With r2SCAN+U, we obtain for Cr₂P₅O₁₆ in P2/c an elastic shear modulus of 43.3 GPa, a Young modulus of 98.7 GPa, a transverse contraction ratio of 0.14, a ρ of 2.77 g cm⁻³, a bulk modulus of 45.4 GPa and a universal anisotropic index of 0.55.
Calculations on TiPd₂Cu in Pmmn with r2SCAN meta-GGA yield a calculated band-gap energy of 0.0 eV.
Calculations on MgPt₂Zn₂ in P4/mbm with r2SCAN meta-GGA yield an average atomic basin volume of magnesium from Bader analysis of 6.2 Å^3, an average atomic basin volume of platinum from Bader analysis of 23.7 Å^3 and an average atomic basin volume of zinc from Bader analysis of 11.4 Å^3.
Calculations on V₈W₅ in R-3m with r2SCAN meta-GGA yield a ρλ along the worst axis of 26.0 ×10⁻¹⁶ Ω m².
Calculations on RaTiO3 in Pm-3m with r2SCAN meta-GGA yield a r²SCAN bandgap excluding SOC of 2.05 eV.
Calculations on TaFe2Rh in P4/mmm with r2SCAN meta-GGA yield a formation enthalpy of -0.2 eV/atom.
Calculations on Pr₂Mo₂C₃ in P2₁/c with r2SCAN meta-GGA yield an electronic DOS at the Fermi energy of 0.36 per eV per atom.
With r2SCAN meta-GGA, we obtain for ruthenium-99 Mössbauer spectra of Zr₆RuSi₂ in P-62m a Ru isomer shift δ (vs. Ru metal) of 0.33 mm/s, an electric quadrupole interaction parameter eQV_zz for ruthenium of 1.01 mm/s, a principal component of the electric field gradient at the ruthenium site of 13.0 ×10²¹ V/m² and an EFG asymmetry parameter η at the Ru site of 0.00.